Relaxed structures from a DFT study of C2H5 adsorbed on Ir(111) precovered with 1.9 hfac per nm²

They can include metastable forms and reference structures, such as a clean host or a free molecule. Learned potentials proposed many of the starting structures, and made any amorphous part.

A slab (C17F18H8Ir150O6), relaxed in rev-vdW-DF2 with the first 100 atoms held:
199
Lattice="13.643 0 0 -6.8215 11.8152 0 0 0 30" pbc="T T F"
Ir 1.364 0.788 6
Ir 4.093 0.788 6
Ir 6.821 0.788 6
Ir 9.55 0.788 6
Ir 12.279 0.788 6
Ir 0 3.151 6
Ir 2.729 3.151 6
Ir 5.457 3.151 6
Ir 8.186 3.151 6
Ir 10.914 3.151 6
Ir -1.364 5.514 6
Ir 1.364 5.514 6
Ir 4.093 5.514 6
Ir 6.822 5.514 6
Ir 9.55 5.514 6
Ir -2.729 7.877 6
Ir 0 7.877 6
Ir 2.729 7.877 6
Ir 5.457 7.877 6
Ir 8.186 7.877 6
Ir -4.093 10.24 6
Ir -1.364 10.24 6
Ir 1.364 10.24 6
Ir 4.093 10.24 6
Ir 6.822 10.24 6
Ir 0 0 8.228
Ir 2.729 0 8.228
Ir 5.457 0 8.228
Ir 8.186 0 8.228
Ir 10.914 0 8.228
Ir -1.364 2.363 8.228
Ir 1.364 2.363 8.228
Ir 4.093 2.363 8.228
Ir 6.822 2.363 8.228
Ir 9.55 2.363 8.228
Ir -2.729 4.726 8.228
Ir 0 4.726 8.228
Ir 2.729 4.726 8.228
Ir 5.457 4.726 8.228
Ir 8.186 4.726 8.228
Ir -4.093 7.089 8.228
Ir -1.364 7.089 8.228
Ir 1.364 7.089 8.228
Ir 4.093 7.089 8.228
Ir 6.821 7.089 8.228
Ir -5.457 9.452 8.228
Ir -2.729 9.452 8.228
Ir 0 9.452 8.228
Ir 2.729 9.452 8.228
Ir 5.457 9.452 8.228
Ir 0 1.575 10.456
Ir 2.729 1.575 10.456
Ir 5.457 1.575 10.456
Ir 8.186 1.575 10.456
Ir 10.914 1.575 10.456
Ir -1.364 3.938 10.456
Ir 1.364 3.938 10.456
Ir 4.093 3.938 10.456
Ir 6.822 3.938 10.456
Ir 9.55 3.938 10.456
Ir -2.729 6.301 10.456
Ir 0 6.301 10.456
Ir 2.729 6.301 10.456
Ir 5.457 6.301 10.456
Ir 8.186 6.301 10.456
Ir -4.093 8.665 10.456
Ir -1.364 8.665 10.456
Ir 1.364 8.665 10.456
Ir 4.093 8.665 10.456
Ir 6.821 8.665 10.456
Ir -5.457 11.027 10.456
Ir -2.729 11.027 10.456
Ir 0 11.027 10.456
Ir 2.729 11.027 10.456
Ir 5.457 11.027 10.456
Ir 1.364 0.788 12.684
Ir 4.093 0.788 12.684
Ir 6.821 0.788 12.684
Ir 9.55 0.788 12.684
Ir 12.279 0.788 12.684
Ir 0 3.151 12.684
Ir 2.729 3.151 12.684
Ir 5.457 3.151 12.684
Ir 8.186 3.151 12.684
Ir 10.914 3.151 12.684
Ir -1.364 5.514 12.684
Ir 1.364 5.514 12.684
Ir 4.093 5.514 12.684
Ir 6.822 5.514 12.684
Ir 9.55 5.514 12.684
Ir -2.729 7.877 12.684
Ir 0 7.877 12.684
Ir 2.729 7.877 12.684
Ir 5.457 7.877 12.684
Ir 8.186 7.877 12.684
Ir -4.093 10.24 12.684
Ir -1.364 10.24 12.684
Ir 1.364 10.24 12.684
Ir 4.093 10.24 12.684
Ir 6.822 10.24 12.684
Ir 0.007 0.008 14.876
Ir 2.739 0.006 14.934
Ir 10.913 0.016 14.916
Ir 1.374 2.361 14.898
Ir 4.088 2.358 14.907
Ir 6.818 2.363 14.884
Ir 9.552 2.365 14.911
Ir 12.266 2.373 14.926
Ir -0.012 4.723 14.898
Ir 2.734 4.727 14.886
Ir 5.465 4.737 14.901
Ir 8.195 4.732 14.932
Ir 10.911 4.717 14.906
Ir -1.381 7.088 14.922
Ir 1.366 7.104 14.916
Ir 4.112 7.099 14.913
Ir 6.825 7.095 14.908
Ir 9.547 7.067 14.938
Ir 2.725 9.439 14.925
Ir 5.459 9.446 14.903
Ir 8.179 9.448 14.905
Ir -2.736 9.453 14.905
Ir -0.011 9.45 14.899
Ir -1.376 11.797 14.915
Ir 1.353 11.805 14.888
Ir -4.12 8.668 17.044
Ir 5.481 11.047 17.047
Ir 2.74 11.053 17.043
Ir 0.009 1.59 17.067
Ir 5.469 1.572 17.069
Ir 8.152 1.559 17.065
Ir 4.095 3.938 17.081
Ir 6.807 3.89 17.058
Ir 1.373 3.951 17.061
Ir -2.704 6.331 17.103
Ir 0.041 6.301 17.053
Ir 2.751 6.266 17.065
Ir 8.189 6.264 17.114
Ir -1.383 8.672 17.129
Ir 1.391 8.657 17.105
Ir 4.09 8.659 17.111
Ir -5.478 11.043 17.07
Ir -2.738 11.054 17.132
Ir 2.707 1.605 17.221
Ir 10.931 1.557 17.153
Ir 9.544 3.899 17.166
Ir -1.347 3.973 17.204
Ir 5.479 6.279 17.191
Ir 6.822 8.708 17.183
Ir 0.025 11.016 17.186
O -2.287 5.989 19.036
O 1.254 9.182 19.034
C -2.075 4.63 19.117
O 7.663 6.126 19.056
C 6.376 6.618 19.114
C 0.166 10.024 19.1
C 10.158 3.945 19.226
C 6.491 8.174 19.248
O 4.194 8.91 19.188
C -1.098 9.12 19.216
O -2.887 10.733 19.216
O 10.652 1.583 19.253
C 2.639 1.681 19.352
H 2.585 2.747 19.623
H 0.511 1.297 19.67
H 3.617 1.295 19.679
C 5.318 8.866 19.746
C -2.296 9.744 19.725
H -5.288 11.648 19.721
C 10.191 2.609 19.803
H 9.492 4.616 19.791
H -0.84 8.208 19.771
H 7.379 8.398 19.852
C 1.499 0.907 19.978
F 0.12 4.921 20.059
F 5.71 4.58 20.191
F 1.611 11.557 20.198
C -1.113 4.418 20.308
C 5.668 5.925 20.297
C 0.401 10.97 20.29
F 6.282 0.128 20.379
F 4.369 6.295 20.409
F -0.96 3.103 20.619
F -3.954 8.282 20.55
F 5.567 11.011 20.686
C -3.005 9.163 20.971
C 5.39 9.71 21.042
H 1.545 0.979 21.082
F 8.243 2.388 21.104
C 9.594 2.413 21.219
F -1.573 5.044 21.414
F 6.277 6.257 21.467
F 0.368 10.283 21.461
F 4.258 9.614 21.748
F -3.618 10.131 21.673
F 10.013 1.281 21.792
F -2.16 8.509 21.781
F 6.425 9.352 21.825
F 9.916 3.444 22.024

A slab (C17F18H8Ir150O6), relaxed in rev-vdW-DF2 with the first 100 atoms held:
199
Lattice="13.643 0 0 -6.8215 11.8152 0 0 0 30" pbc="T T F"
Ir 1.364 0.788 6
Ir 4.093 0.788 6
Ir 6.821 0.788 6
Ir 9.55 0.788 6
Ir 12.279 0.788 6
Ir 0 3.151 6
Ir 2.729 3.151 6
Ir 5.457 3.151 6
Ir 8.186 3.151 6
Ir 10.914 3.151 6
Ir -1.364 5.514 6
Ir 1.364 5.514 6
Ir 4.093 5.514 6
Ir 6.822 5.514 6
Ir 9.55 5.514 6
Ir -2.729 7.877 6
Ir 0 7.877 6
Ir 2.729 7.877 6
Ir 5.457 7.877 6
Ir 8.186 7.877 6
Ir -4.093 10.24 6
Ir -1.364 10.24 6
Ir 1.364 10.24 6
Ir 4.093 10.24 6
Ir 6.822 10.24 6
Ir 0 0 8.228
Ir 2.729 0 8.228
Ir 5.457 0 8.228
Ir 8.186 0 8.228
Ir 10.914 0 8.228
Ir -1.364 2.363 8.228
Ir 1.364 2.363 8.228
Ir 4.093 2.363 8.228
Ir 6.822 2.363 8.228
Ir 9.55 2.363 8.228
Ir -2.729 4.726 8.228
Ir 0 4.726 8.228
Ir 2.729 4.726 8.228
Ir 5.457 4.726 8.228
Ir 8.186 4.726 8.228
Ir -4.093 7.089 8.228
Ir -1.364 7.089 8.228
Ir 1.364 7.089 8.228
Ir 4.093 7.089 8.228
Ir 6.821 7.089 8.228
Ir -5.457 9.452 8.228
Ir -2.729 9.452 8.228
Ir 0 9.452 8.228
Ir 2.729 9.452 8.228
Ir 5.457 9.452 8.228
Ir 0 1.575 10.456
Ir 2.729 1.575 10.456
Ir 5.457 1.575 10.456
Ir 8.186 1.575 10.456
Ir 10.914 1.575 10.456
Ir -1.364 3.938 10.456
Ir 1.364 3.938 10.456
Ir 4.093 3.938 10.456
Ir 6.822 3.938 10.456
Ir 9.55 3.938 10.456
Ir -2.729 6.301 10.456
Ir 0 6.301 10.456
Ir 2.729 6.301 10.456
Ir 5.457 6.301 10.456
Ir 8.186 6.301 10.456
Ir -4.093 8.665 10.456
Ir -1.364 8.665 10.456
Ir 1.364 8.665 10.456
Ir 4.093 8.665 10.456
Ir 6.821 8.665 10.456
Ir -5.457 11.027 10.456
Ir -2.729 11.027 10.456
Ir 0 11.027 10.456
Ir 2.729 11.027 10.456
Ir 5.457 11.027 10.456
Ir 1.364 0.788 12.684
Ir 4.093 0.788 12.684
Ir 6.821 0.788 12.684
Ir 9.55 0.788 12.684
Ir 12.279 0.788 12.684
Ir 0 3.151 12.684
Ir 2.729 3.151 12.684
Ir 5.457 3.151 12.684
Ir 8.186 3.151 12.684
Ir 10.914 3.151 12.684
Ir -1.364 5.514 12.684
Ir 1.364 5.514 12.684
Ir 4.093 5.514 12.684
Ir 6.822 5.514 12.684
Ir 9.55 5.514 12.684
Ir -2.729 7.877 12.684
Ir 0 7.877 12.684
Ir 2.729 7.877 12.684
Ir 5.457 7.877 12.684
Ir 8.186 7.877 12.684
Ir -4.093 10.24 12.684
Ir -1.364 10.24 12.684
Ir 1.364 10.24 12.684
Ir 4.093 10.24 12.684
Ir 6.822 10.24 12.684
Ir 0.007 0.008 14.876
Ir 2.739 0.006 14.934
Ir 10.913 0.016 14.916
Ir 1.374 2.361 14.898
Ir 4.088 2.358 14.907
Ir 6.818 2.363 14.884
Ir 9.552 2.365 14.911
Ir 12.266 2.373 14.926
Ir -0.012 4.723 14.898
Ir 2.734 4.727 14.886
Ir 5.465 4.737 14.901
Ir 8.195 4.732 14.932
Ir 10.911 4.717 14.907
Ir -1.381 7.088 14.922
Ir 1.366 7.104 14.916
Ir 4.112 7.098 14.913
Ir 6.825 7.095 14.908
Ir 9.547 7.067 14.938
Ir 2.725 9.439 14.925
Ir 5.459 9.446 14.903
Ir 8.179 9.448 14.906
Ir -2.736 9.453 14.905
Ir -0.011 9.45 14.899
Ir -1.376 11.797 14.915
Ir 1.353 11.805 14.888
Ir -4.12 8.668 17.044
Ir 5.481 11.046 17.047
Ir 2.74 11.053 17.043
Ir 0.009 1.59 17.067
Ir 5.469 1.572 17.069
Ir 8.153 1.559 17.065
Ir 4.095 3.938 17.081
Ir 6.807 3.89 17.058
Ir 1.373 3.951 17.061
Ir -2.704 6.331 17.103
Ir 0.042 6.301 17.053
Ir 2.751 6.266 17.064
Ir 8.189 6.265 17.114
Ir -1.383 8.672 17.129
Ir 1.391 8.657 17.105
Ir 4.09 8.659 17.111
Ir -5.478 11.043 17.07
Ir -2.738 11.054 17.132
Ir 2.707 1.605 17.221
Ir 10.931 1.557 17.153
Ir 9.544 3.899 17.166
Ir -1.347 3.973 17.204
Ir 5.479 6.279 17.191
Ir 6.822 8.708 17.184
Ir 0.025 11.016 17.186
O -2.287 5.988 19.036
O 1.254 9.182 19.034
C -2.075 4.629 19.118
O 7.664 6.127 19.056
C 6.376 6.617 19.115
C 0.166 10.024 19.1
C 10.159 3.944 19.227
C 6.489 8.174 19.249
O 4.192 8.909 19.187
C -1.099 9.12 19.216
O -2.887 10.733 19.216
O 10.653 1.582 19.253
C 2.642 1.683 19.352
H 2.59 2.749 19.623
H 0.514 1.301 19.671
H 3.62 1.296 19.678
C 5.315 8.863 19.747
C -2.296 9.743 19.724
H -5.286 11.651 19.722
C 10.192 2.608 19.803
H 9.492 4.615 19.792
H -0.84 8.208 19.771
H 7.377 8.398 19.853
C 1.502 0.91 19.979
F 0.12 4.92 20.059
F 5.706 4.577 20.186
F 1.61 11.556 20.199
C -1.113 4.418 20.308
C 5.669 5.923 20.297
C 0.401 10.97 20.29
F 6.282 0.129 20.378
F 4.371 6.295 20.412
F -3.956 8.282 20.549
F -0.96 3.103 20.619
F 5.605 10.999 20.694
C -3.005 9.162 20.971
C 5.387 9.703 21.046
H 1.548 0.983 21.082
F 8.245 2.387 21.106
C 9.596 2.411 21.22
F -1.572 5.044 21.414
F 6.282 6.248 21.466
F 0.367 10.283 21.461
F 4.242 9.638 21.734
F -3.618 10.13 21.673
F 10.016 1.28 21.791
F -2.162 8.507 21.78
F 6.399 9.317 21.845
F 9.919 3.443 22.025

A slab (C17F18H8Ir150O6), relaxed in rev-vdW-DF2 with the first 100 atoms held:
199
Lattice="13.643 0 0 -6.8215 11.8152 0 0 0 30" pbc="T T F"
Ir 1.364 0.788 6
Ir 4.093 0.788 6
Ir 6.821 0.788 6
Ir 9.55 0.788 6
Ir 12.279 0.788 6
Ir 0 3.151 6
Ir 2.729 3.151 6
Ir 5.457 3.151 6
Ir 8.186 3.151 6
Ir 10.914 3.151 6
Ir -1.364 5.514 6
Ir 1.364 5.514 6
Ir 4.093 5.514 6
Ir 6.822 5.514 6
Ir 9.55 5.514 6
Ir -2.729 7.877 6
Ir 0 7.877 6
Ir 2.729 7.877 6
Ir 5.457 7.877 6
Ir 8.186 7.877 6
Ir -4.093 10.24 6
Ir -1.364 10.24 6
Ir 1.364 10.24 6
Ir 4.093 10.24 6
Ir 6.822 10.24 6
Ir 0 0 8.228
Ir 2.729 0 8.228
Ir 5.457 0 8.228
Ir 8.186 0 8.228
Ir 10.914 0 8.228
Ir -1.364 2.363 8.228
Ir 1.364 2.363 8.228
Ir 4.093 2.363 8.228
Ir 6.822 2.363 8.228
Ir 9.55 2.363 8.228
Ir -2.729 4.726 8.228
Ir 0 4.726 8.228
Ir 2.729 4.726 8.228
Ir 5.457 4.726 8.228
Ir 8.186 4.726 8.228
Ir -4.093 7.089 8.228
Ir -1.364 7.089 8.228
Ir 1.364 7.089 8.228
Ir 4.093 7.089 8.228
Ir 6.821 7.089 8.228
Ir -5.457 9.452 8.228
Ir -2.729 9.452 8.228
Ir 0 9.452 8.228
Ir 2.729 9.452 8.228
Ir 5.457 9.452 8.228
Ir 0 1.575 10.456
Ir 2.729 1.575 10.456
Ir 5.457 1.575 10.456
Ir 8.186 1.575 10.456
Ir 10.914 1.575 10.456
Ir -1.364 3.938 10.456
Ir 1.364 3.938 10.456
Ir 4.093 3.938 10.456
Ir 6.822 3.938 10.456
Ir 9.55 3.938 10.456
Ir -2.729 6.301 10.456
Ir 0 6.301 10.456
Ir 2.729 6.301 10.456
Ir 5.457 6.301 10.456
Ir 8.186 6.301 10.456
Ir -4.093 8.665 10.456
Ir -1.364 8.665 10.456
Ir 1.364 8.665 10.456
Ir 4.093 8.665 10.456
Ir 6.821 8.665 10.456
Ir -5.457 11.027 10.456
Ir -2.729 11.027 10.456
Ir 0 11.027 10.456
Ir 2.729 11.027 10.456
Ir 5.457 11.027 10.456
Ir 1.364 0.788 12.684
Ir 4.093 0.788 12.684
Ir 6.821 0.788 12.684
Ir 9.55 0.788 12.684
Ir 12.279 0.788 12.684
Ir 0 3.151 12.684
Ir 2.729 3.151 12.684
Ir 5.457 3.151 12.684
Ir 8.186 3.151 12.684
Ir 10.914 3.151 12.684
Ir -1.364 5.514 12.684
Ir 1.364 5.514 12.684
Ir 4.093 5.514 12.684
Ir 6.822 5.514 12.684
Ir 9.55 5.514 12.684
Ir -2.729 7.877 12.684
Ir 0 7.877 12.684
Ir 2.729 7.877 12.684
Ir 5.457 7.877 12.684
Ir 8.186 7.877 12.684
Ir -4.093 10.24 12.684
Ir -1.364 10.24 12.684
Ir 1.364 10.24 12.684
Ir 4.093 10.24 12.684
Ir 6.822 10.24 12.684
Ir 2.721 0.015 14.936
Ir 5.452 0.026 14.912
Ir 8.195 0 14.907
Ir 1.374 2.357 14.909
Ir 4.095 2.359 14.905
Ir 6.809 2.371 14.933
Ir 9.555 2.357 14.899
Ir 12.262 2.362 14.927
Ir -0.005 4.716 14.893
Ir 2.729 4.73 14.882
Ir 5.461 4.722 14.868
Ir 8.191 4.715 14.909
Ir 10.91 4.722 14.925
Ir -4.093 7.099 14.914
Ir -1.373 7.077 14.899
Ir 1.371 7.09 14.883
Ir 4.123 7.082 14.923
Ir 6.822 7.096 14.915
Ir -2.748 9.447 14.911
Ir -5.462 9.461 14.901
Ir 0.003 9.46 14.88
Ir 2.741 9.463 14.903
Ir 5.468 9.467 14.92
Ir 6.814 11.814 14.913
Ir 4.09 11.808 14.958
Ir 0.017 1.602 17.049
Ir 8.211 6.276 17.04
Ir 2.714 1.57 17.144
Ir 8.154 1.558 17.058
Ir 10.901 1.578 17.107
Ir 4.038 3.949 17.096
Ir 6.836 3.949 17.086
Ir 1.364 3.958 17.06
Ir -2.721 6.305 17.117
Ir 0.04 6.307 17.053
Ir 2.714 6.321 17.06
Ir 5.439 6.265 17.13
Ir -4.069 8.646 17.11
Ir 4.104 8.637 17.072
Ir -1.332 8.677 17.052
Ir 1.348 8.656 17.073
Ir -5.472 11.035 17.145
Ir -2.712 10.996 17.051
Ir -0.009 11.014 17.062
Ir 5.442 11.001 17.13
Ir 9.569 3.919 17.198
Ir -1.329 3.971 17.172
Ir 6.843 8.644 17.194
Ir 2.688 10.993 17.196
Ir 5.439 1.57 17.347
O 5.981 4.828 18.838
O 10.578 1.961 19.049
C 4.832 4.002 19.032
O -4.619 8.461 19.038
O 3.101 1.457 19.146
C 10.346 3.322 19.112
C 7.756 8.99 19.113
O -2.444 6.349 19.198
C -5.735 10.542 19.224
O 5.623 11.298 19.197
C 4.433 1.435 19.327
C 5.296 2.587 19.267
C -1.9 3.998 19.252
C 2.528 10.974 19.323
H 1.547 9.033 19.602
H 1.649 11.588 19.571
C -1.851 5.37 19.717
C 6.767 11.27 19.724
H 3.421 11.518 19.66
H 6.234 2.511 19.822
H -1.243 3.342 19.837
H 3.326 8.988 19.778
H -4.825 10.77 19.791
F 3.768 5.912 20.037
C 2.43 9.605 19.961
F -2.497 10.939 19.979
C 4.012 4.588 20.195
C 4.843 0.334 20.317
F 8.311 2.784 20.256
C 9.419 3.565 20.319
F 2.828 3.965 20.349
F 7.085 6.998 20.257
C 7.055 8.338 20.323
F 6.182 0.187 20.424
F 9.02 4.849 20.421
F 5.757 8.725 20.435
F 0.284 1.629 20.581
F 0.16 5.02 20.936
C 0.067 0.346 20.983
C -1 5.713 20.964
F -0.711 7.023 21.011
H 2.313 9.705 21.057
F 4.703 4.448 21.357
F 4.363 0.643 21.541
F 10.058 3.242 21.472
F 7.675 8.709 21.476
F 12.578 0.318 21.703
F -5.73 11.795 21.768
F -1.666 5.378 22.089

A slab (C17F18H8Ir150O6), relaxed in rev-vdW-DF2 with the first 100 atoms held:
199
Lattice="13.643 0 0 -6.8215 11.8152 0 0 0 30" pbc="T T F"
Ir 1.364 0.788 6
Ir 4.093 0.788 6
Ir 6.821 0.788 6
Ir 9.55 0.788 6
Ir 12.279 0.788 6
Ir 0 3.151 6
Ir 2.729 3.151 6
Ir 5.457 3.151 6
Ir 8.186 3.151 6
Ir 10.914 3.151 6
Ir -1.364 5.514 6
Ir 1.364 5.514 6
Ir 4.093 5.514 6
Ir 6.822 5.514 6
Ir 9.55 5.514 6
Ir -2.729 7.877 6
Ir 0 7.877 6
Ir 2.729 7.877 6
Ir 5.457 7.877 6
Ir 8.186 7.877 6
Ir -4.093 10.24 6
Ir -1.364 10.24 6
Ir 1.364 10.24 6
Ir 4.093 10.24 6
Ir 6.822 10.24 6
Ir 0 0 8.228
Ir 2.729 0 8.228
Ir 5.457 0 8.228
Ir 8.186 0 8.228
Ir 10.914 0 8.228
Ir -1.364 2.363 8.228
Ir 1.364 2.363 8.228
Ir 4.093 2.363 8.228
Ir 6.822 2.363 8.228
Ir 9.55 2.363 8.228
Ir -2.729 4.726 8.228
Ir 0 4.726 8.228
Ir 2.729 4.726 8.228
Ir 5.457 4.726 8.228
Ir 8.186 4.726 8.228
Ir -4.093 7.089 8.228
Ir -1.364 7.089 8.228
Ir 1.364 7.089 8.228
Ir 4.093 7.089 8.228
Ir 6.821 7.089 8.228
Ir -5.457 9.452 8.228
Ir -2.729 9.452 8.228
Ir 0 9.452 8.228
Ir 2.729 9.452 8.228
Ir 5.457 9.452 8.228
Ir 0 1.575 10.456
Ir 2.729 1.575 10.456
Ir 5.457 1.575 10.456
Ir 8.186 1.575 10.456
Ir 10.914 1.575 10.456
Ir -1.364 3.938 10.456
Ir 1.364 3.938 10.456
Ir 4.093 3.938 10.456
Ir 6.822 3.938 10.456
Ir 9.55 3.938 10.456
Ir -2.729 6.301 10.456
Ir 0 6.301 10.456
Ir 2.729 6.301 10.456
Ir 5.457 6.301 10.456
Ir 8.186 6.301 10.456
Ir -4.093 8.665 10.456
Ir -1.364 8.665 10.456
Ir 1.364 8.665 10.456
Ir 4.093 8.665 10.456
Ir 6.821 8.665 10.456
Ir -5.457 11.027 10.456
Ir -2.729 11.027 10.456
Ir 0 11.027 10.456
Ir 2.729 11.027 10.456
Ir 5.457 11.027 10.456
Ir 1.364 0.788 12.684
Ir 4.093 0.788 12.684
Ir 6.821 0.788 12.684
Ir 9.55 0.788 12.684
Ir 12.279 0.788 12.684
Ir 0 3.151 12.684
Ir 2.729 3.151 12.684
Ir 5.457 3.151 12.684
Ir 8.186 3.151 12.684
Ir 10.914 3.151 12.684
Ir -1.364 5.514 12.684
Ir 1.364 5.514 12.684
Ir 4.093 5.514 12.684
Ir 6.822 5.514 12.684
Ir 9.55 5.514 12.684
Ir -2.729 7.877 12.684
Ir 0 7.877 12.684
Ir 2.729 7.877 12.684
Ir 5.457 7.877 12.684
Ir 8.186 7.877 12.684
Ir -4.093 10.24 12.684
Ir -1.364 10.24 12.684
Ir 1.364 10.24 12.684
Ir 4.093 10.24 12.684
Ir 6.822 10.24 12.684
Ir 2.744 0.004 14.921
Ir 5.443 0.007 14.943
Ir 1.37 2.368 14.898
Ir 4.081 2.366 14.907
Ir 6.804 2.355 14.906
Ir 9.548 2.373 14.896
Ir 12.277 2.361 14.879
Ir 0.009 4.724 14.916
Ir 2.725 4.718 14.923
Ir 5.443 4.723 14.899
Ir 8.193 4.722 14.9
Ir 10.902 4.734 14.921
Ir -4.071 7.088 14.916
Ir -1.367 7.09 14.907
Ir 1.372 7.103 14.913
Ir 4.094 7.093 14.893
Ir 6.824 7.087 14.894
Ir -5.443 9.445 14.897
Ir -0.003 9.441 14.93
Ir 2.728 9.446 14.927
Ir -2.723 9.451 14.903
Ir 5.454 9.451 14.895
Ir 1.364 11.808 14.896
Ir 4.092 11.798 14.929
Ir 6.819 11.802 14.901
Ir -0.023 1.572 17.044
Ir -5.48 11.039 17.045
Ir 0.004 11.044 17.047
Ir 2.692 1.589 17.144
Ir 5.502 1.599 17.117
Ir 8.197 1.571 17.054
Ir 10.921 1.598 17.07
Ir -1.37 3.923 17.053
Ir 1.346 3.974 17.138
Ir 6.844 3.968 17.053
Ir -2.749 6.277 17.126
Ir 0.015 6.304 17.051
Ir 2.757 6.308 17.079
Ir 5.462 6.308 17.07
Ir 8.176 6.309 17.068
Ir -1.366 8.642 17.148
Ir 6.837 8.63 17.06
Ir 5.48 11.028 17.116
Ir -2.752 11.051 17.115
Ir 4.116 3.939 17.196
Ir 9.542 3.903 17.225
Ir -4.104 8.689 17.178
Ir 1.368 8.652 17.163
Ir 4.108 8.664 17.179
Ir 2.709 11.043 17.169
O 5.428 10.39 19.033
O -3.179 10.651 19.046
O 5.349 2.12 19.051
C 4.263 2.967 19.114
C -3.373 9.285 19.103
C 4.302 9.585 19.097
C 2.989 2.072 19.227
O 1.186 3.682 19.219
O -2.425 6.27 19.197
C -1.96 8.634 19.224
C 3.108 10.545 19.246
O 1.2 9.056 19.268
C 9.463 3.776 19.353
H 8.54 3.227 19.6
H 10.812 2.082 19.673
C 1.784 2.701 19.73
H 9.338 4.816 19.689
C -1.894 7.283 19.726
C 1.815 10.089 19.669
H 3.242 1.158 19.784
H -2.04 3.679 19.793
H -1.318 9.308 19.797
H 3.433 11.445 19.779
C 10.669 3.131 20.005
F 5.649 4.619 20.168
F 5.616 7.893 20.184
F -5.457 9.707 20.203
C 4.499 3.922 20.303
C 4.477 8.61 20.281
C -4.318 8.996 20.287
F 3.444 7.745 20.386
F 8.996 7.681 20.372
F 3.489 4.811 20.455
F -0.231 11.031 20.5
F 0.479 0.949 20.606
F 0.107 6.398 20.613
C 1.086 10.905 20.77
F 8.417 0.333 20.898
C 1.097 2.1 20.979
C -1.075 6.943 20.994
H 10.543 3.108 21.103
F 4.534 9.309 21.447
F 0.175 2.931 21.486
F 4.59 3.217 21.459
F -3.712 9.327 21.459
F -0.818 8.027 21.743
F -1.729 6.042 21.751
F 1.99 1.804 21.94
F 1.219 10.27 21.952
